First-principles data

formation of dissolved [Zn(C4H4O6)(H2O)5] from [Zn(H2O)6]²⁺ and C4H4O6²⁻ in water with release of H2O, ligand, in any protonation state: L-tartrate / ωB97M-V/SMD//B3LYP-D4 with 12 explicit outer waters (remark: this method missed its lab check; the method's mean absolute error on like measurements is 1.8 log units) / log₁₀ K_bind (25 °C) 6.2 / ΔG° of reaction at 25 °C -35.3 kJ mol⁻¹
the aqueous equilibrium [Ga(H2O)6]³⁺ + H2PO2⁻ ⇌ [Ga(H2PO2)(H2O)5]²⁺ + H2O, ligand, in any protonation state: hypophosphite / ωB97M-V/SMD//B3LYP-D4 with no outer waters (remark: this method missed its lab check; the method's mean absolute error on like measurements is 8.1 log units) / log₁₀ K_bind (25 °C) 12.7 / ΔG° of reaction at 25 °C -72.6 kJ mol⁻¹